First-principles data

polar orthorhombic (Pca21) Hf0.5Zr0.5O2 with Ce on 6.25% of the cation sites, (111) film at 0% biaxial strain, one quasi-random Hf15Zr15Ce2O64 cell, uniform polarization reversal with oxygen crossing the cation planes, through Pbcm
functional: LDA
remark: not checked against measurements
switching barrier: 151.9 meV per formula unit
energy of the reversed state relative to the start, with the dopants left in place: 0.0 meV per formula unit
spontaneous polarization (half the charge switched along c): 68.5 μC/cm²

Ga-doped wurtzite Al₀.₇₅Sc₀.₂₅N with Ga on 8.33% of cation sites, (0001) film at -3% biaxial strain, one quasi-random Al32Sc12Ga4N48 cell, uniform polarization reversal through the layered hexagonal structure
functional: r2SCAN+rVV10
remark: not checked against measurements
switching barrier: 553.7 meV per formula unit
energy of the reversed state relative to the start, with the dopants left in place: 5.7 meV per formula unit

B-doped wurtzite Al₀.₇₅Sc₀.₂₅N with B on 8.33% of cation sites, (0001) film at +1% biaxial strain, one quasi-random Al32Sc12B4N48 cell, uniform polarization reversal through the layered hexagonal structure
functional: r2SCAN
remark: not checked against measurements
switching barrier: 181.2 meV per formula unit
energy of the reversed state relative to the start, with the dopants left in place: 13.5 meV per formula unit

vacancy-compensated Ca-doped Pca2₁ ZrO₂, Ca on 3.12% of cation sites and vacancies on 1.56% of O sites, (111) film at -3% biaxial strain, one quasi-random Zr31CaO63 cell, uniform polarization reversal with oxygen crossing the cation planes, through Pbcm
functional: r2SCAN
remark: not checked against measurements
switching barrier: 120.3 meV per formula unit
energy of the reversed state relative to the start, with the dopants left in place: 1.0 meV per formula unit
spontaneous polarization (half the charge switched along c): 65.6 μC/cm²

vacancy-compensated Sr-doped Pca2₁ ZrO₂, Sr on 3.12% of cation sites and vacancies on 1.56% of O sites, stress-free, one quasi-random Zr31SrO63 cell, uniform polarization reversal with oxygen crossing the cation planes, through Pbcm
functional: PBEsol
remark: not checked against measurements
switching barrier: 132.7 meV per formula unit
energy of the reversed state relative to the start, with the dopants left in place: -0.1 meV per formula unit
spontaneous polarization (half the charge switched along c): 64.6 μC/cm²

polar orthorhombic ZrO₂ (No. 29) with La on 12.5% of cation sites, filling adjacent cation planes perpendicular to the b axis one after another, and compensating vacancies on 3.12% of O sites, stress-free, Zr28La4O62 cell, lowest unconstrained path found for polarization reversal in 32 formula units
functional: PBEsol
remark: not checked against measurements
switching barrier: 32.5 meV per formula unit

vacancy-compensated Sc-doped Pca2₁ Hf₀.₅Zr₀.₅O₂, Sc on 6.25% of cation sites and vacancies on 1.56% of O sites, (001) film at +3% biaxial strain, one quasi-random Hf15Zr15Sc2O63 cell, uniform polarization reversal with oxygen crossing the cation planes, through Pbcm
functional: r2SCAN+rVV10
remark: not checked against measurements
switching barrier: 157.7 meV per formula unit
energy of the reversed state relative to the start, with the dopants left in place: 3.2 meV per formula unit
spontaneous polarization (half the charge switched along c): 71.8 μC/cm²

Lu-doped wurtzite AlN with Lu on 33.3% of cation sites, (0001) film at -2% biaxial strain, one quasi-random Al32Lu16N48 cell, uniform polarization reversal through the layered hexagonal structure
functional: r2SCAN+rVV10
remark: not checked against measurements
switching barrier: 457.9 meV per formula unit
energy of the reversed state relative to the start, with the dopants left in place: 2.8 meV per formula unit
spontaneous polarization (half the charge switched along c): 120.8 μC/cm²

polar orthorhombic (Pca21) HfO2, (001) film at +3% biaxial strain, lowest unconstrained path found for polarization reversal in 32 formula units
functional: r2SCAN+rVV10
remark: not checked against measurements; the path passes a structure below both polar states; its saddle is one of uniform reversal
switching barrier: 10.3 meV per formula unit

polar orthorhombic (Pca21) ZrO2 with Cr on 12.5% of the cation sites and compensating vacancies on 3.12% of the O sites, stress-free, one quasi-random Zr28Cr4O62 cell, uniform polarization reversal through the tetragonal structure
functional: r2SCAN
remark: not checked against measurements; the tetragonal structure is distorted
switching barrier: 80.5 meV per formula unit
energy of the reversed state relative to the start, with the dopants left in place: 34.0 meV per formula unit
spontaneous polarization (half the charge switched along c): 36.2 μC/cm²

vacancy-compensated Al-doped Pca2₁ Hf₀.₅Zr₀.₅O₂, Al on 6.25% of cation sites and vacancies on 1.56% of O sites, (001) film at -3% biaxial strain, one quasi-random Hf15Zr15Al2O63 cell, uniform polarization reversal through the tetragonal structure
functional: r2SCAN
remark: not checked against measurements
switching barrier: 72.7 meV per formula unit
energy of the reversed state relative to the start, with the dopants left in place: 41.6 meV per formula unit
spontaneous polarization (half the charge switched along c): 53.2 μC/cm²

Zn-Hf co-doped wurtzite GaN with 16.7% Zn and 16.7% Hf on the cation sites, stress-free, one quasi-random Ga32Zn8Hf8N48 cell, lowest unconstrained path found for polarization reversal in 48 formula units
functional: PBEsol
remark: not checked against measurements
switching barrier: 81.4 meV per formula unit

In,Ta-codoped polar orthorhombic ZrO₂ (Pca2₁) with 12.5% In and 12.5% Ta on the cation sites, stress-free, one quasi-random Zr24In4Ta4O64 cell, uniform polarization reversal through the tetragonal structure
functional: r2SCAN
remark: not checked against measurements
switching barrier: 50.6 meV per formula unit
energy of the reversed state relative to the start, with the dopants left in place: 0.1 meV per formula unit
spontaneous polarization (half the charge switched along c): 49.7 μC/cm²

Y-doped wurtzite Al₀.₇₅Sc₀.₂₅N with Y on 8.33% of cation sites, (0001) film at -1% biaxial strain, one quasi-random Al32Sc12Y4N48 cell, uniform polarization reversal through the layered hexagonal structure
functional: LDA
remark: not checked against measurements
switching barrier: 297.5 meV per formula unit
energy of the reversed state relative to the start, with the dopants left in place: 13.8 meV per formula unit

wurtzite AlN with Ga on 83.3% of the cation sites, stress-free, one quasi-random Ga40Al8N48 cell, lowest unconstrained path found for polarization reversal in 48 formula units
functional: LDA
remark: not checked against measurements
switching barrier: 117.6 meV per formula unit

Lu-doped wurtzite GaN with Lu on 16.7% of cation sites, (0001) film at -3% biaxial strain, one quasi-random Ga40Lu8N48 cell, uniform polarization reversal through the layered hexagonal structure
functional: PBEsol
remark: not checked against measurements
switching barrier: 545.5 meV per formula unit
energy of the reversed state relative to the start, with the dopants left in place: 2.2 meV per formula unit
spontaneous polarization (half the charge switched along c): 136.6 μC/cm²

ZrO₂:(Y,F) in the polar Pca2₁ phase, 3.12% cation-site Y and 1.56% anion-site F, stress-free, one quasi-random Zr31YO63F cell, uniform polarization reversal with the polar and spacer layers swapping roles
functional: LDA
remark: not checked against measurements
switching barrier: 46.1 meV per formula unit
energy of the reversed state relative to the start, with the dopants left in place: 16.9 meV per formula unit
spontaneous polarization (half the charge switched along c): 54.9 μC/cm²

HfO₂:(La,F) in the polar Pca2₁ phase, 12.5% cation-site La and 6.25% anion-site F, stress-free, one quasi-random Hf28La4O60F4 cell, lowest unconstrained path found for polarization reversal in 32 formula units
functional: HSE06 on r2SCAN+rVV10 geometries
remark: not checked against measurements
switching barrier: 46.8 meV per formula unit

Mg-doped wurtzite ZnO with Mg on 41.7% of cation sites, stress-free, one quasi-random Zn28Mg20O48 cell, uniform polarization reversal through the layered hexagonal structure
functional: HSE06 on r2SCAN+rVV10 geometries
remark: not checked against measurements
switching barrier: 56.6 meV per formula unit

vacancy-compensated Er-doped Pca2₁ HfO₂, Er on 12.5% of cation sites and vacancies on 3.12% of O sites, stress-free, one quasi-random Hf28Er4O62 cell, uniform polarization reversal through the tetragonal structure
functional: r2SCAN+rVV10
remark: not checked against measurements
switching barrier: 39.7 meV per formula unit
energy of the reversed state relative to the start, with the dopants left in place: 34.8 meV per formula unit
spontaneous polarization (half the charge switched along c): 38.0 μC/cm²

Zr-doped polar orthorhombic (Pca2_1) HfO₂ with Zr on 50% of cation sites, the dopants filling adjacent cation planes normal to the polar phase's c axis in turn, stress-free, Hf16Zr16O64 cell, uniform polarization reversal with oxygen crossing the cation planes, through Pbcm
functional: r2SCAN+rVV10
remark: not checked against measurements
switching barrier: 148.4 meV per formula unit
energy of the reversed state relative to the start, with the dopants left in place: 0.0 meV per formula unit
spontaneous polarization (half the charge switched along c): 67.4 μC/cm²

Sc-doped wurtzite GaN with Sc on 25% of cation sites, (0001) film at -2% biaxial strain, one quasi-random Ga36Sc12N48 cell, lowest unconstrained path found for polarization reversal in 48 formula units
functional: LDA
remark: not checked against measurements
switching barrier: 102.9 meV per formula unit

Mg-doped wurtzite ZnO with Mg on 50% of cation sites, (0001) film at 0% biaxial strain, one quasi-random Zn24Mg24O48 cell, uniform polarization reversal through the layered hexagonal structure
functional: HSE06 on r2SCAN+rVV10 geometries
remark: not checked against measurements
switching barrier: 206.7 meV per formula unit

ZrO₂:(Al,F) in the polar Pca2₁ phase, 6.25% cation-site Al and 3.12% anion-site F, stress-free, one quasi-random Zr30Al2O62F2 cell, lowest unconstrained path found for polarization reversal in 32 formula units
functional: r2SCAN
remark: not checked against measurements
switching barrier: 31.2 meV per formula unit

Gd-doped wurtzite AlN with Gd on 16.7% of cation sites, (0001) film at -3% biaxial strain, one quasi-random Al40Gd8N48 cell, lowest unconstrained path found for polarization reversal in 48 formula units
functional: PBEsol
remark: not checked against measurements
switching barrier: 64.2 meV per formula unit

polar orthorhombic (Pca21) HfO2 with V on 6.25% of the cation sites and N on 3.12% of the anion sites, stress-free, one quasi-random Hf30V2O62N2 cell, uniform polarization reversal with oxygen crossing the cation planes, through Pbcm
functional: r2SCAN+rVV10
remark: not checked against measurements
switching barrier: 149.5 meV per formula unit
energy of the reversed state relative to the start, with the dopants left in place: 0.1 meV per formula unit
spontaneous polarization (half the charge switched along c): 71.6 μC/cm²

vacancy-compensated Mn-doped Pca2₁ ZrO₂, Mn on 6.25% of cation sites and vacancies on 3.12% of O sites, stress-free, one quasi-random Zr30Mn2O62 cell, uniform polarization reversal with oxygen crossing the cation planes, through Pbcm
functional: LDA
remark: not checked against measurements
switching barrier: 119.9 meV per formula unit
energy of the reversed state relative to the start, with the dopants left in place: 0.2 meV per formula unit
spontaneous polarization (half the charge switched along c): 64.4 μC/cm²

vacancy-compensated B-doped Pca2₁ HfO₂, B on 6.25% of cation sites and vacancies on 1.56% of O sites, stress-free, one quasi-random Hf30B2O63 cell, uniform polarization reversal through the tetragonal structure
functional: r2SCAN+rVV10
remark: not checked against measurements; the tetragonal structure is distorted
switching barrier: 82.4 meV per formula unit
energy of the reversed state relative to the start, with the dopants left in place: 16.7 meV per formula unit
spontaneous polarization (half the charge switched along c): 48.3 μC/cm²

polar orthorhombic (Pca21) HfO2 with In on 18.8% of the cation sites and compensating vacancies on 4.69% of the O sites, stress-free, one quasi-random Hf26In6O61 cell, uniform polarization reversal with the polar and spacer layers swapping roles
functional: HSE06 on r2SCAN+rVV10 geometries
remark: not checked against measurements
switching barrier: 48.1 meV per formula unit

wurtzite AlN with Sc on 50% of the cation sites, (0001) film at -1% biaxial strain, one quasi-random Al24Sc24N48 cell, lowest unconstrained path found for polarization reversal in 48 formula units
functional: HSE06 on r2SCAN+rVV10 geometries
remark: not checked against measurements
switching barrier: 47.3 meV per formula unit

vacancy-compensated Ba-doped Pca2₁ ZrO₂, Ba on 3.12% of cation sites and vacancies on 1.56% of O sites, (001) film at 0% biaxial strain, one quasi-random Zr31BaO63 cell, uniform polarization reversal with the polar and spacer layers swapping roles
functional: r2SCAN+rVV10
remark: not checked against measurements
switching barrier: 55.3 meV per formula unit
energy of the reversed state relative to the start, with the dopants left in place: 29.2 meV per formula unit
spontaneous polarization (half the charge switched along c): 48.7 μC/cm²

vacancy-compensated Ca-doped Pca2₁ Hf₀.₅Zr₀.₅O₂, Ca on 3.12% of cation sites and vacancies on 1.56% of O sites, (001) film at -2% biaxial strain, one quasi-random Zr16Hf15CaO63 cell, uniform polarization reversal with oxygen crossing the cation planes, through Pbcm
functional: PBEsol
remark: not checked against measurements
switching barrier: 133.8 meV per formula unit
energy of the reversed state relative to the start, with the dopants left in place: 0.8 meV per formula unit
spontaneous polarization (half the charge switched along c): 65.0 μC/cm²